{"compound": "Y4Sb3O16As", "space_group": "C2, no. 5", "method": "r2SCAN", "mean atomic volume [A^3/atom]": 12.4}
{"compound": "Si4C3", "space_group": "I213, no. 199", "method": "r²SCANh", "magnetic moment per atom [μ_B/atom]": 0.00}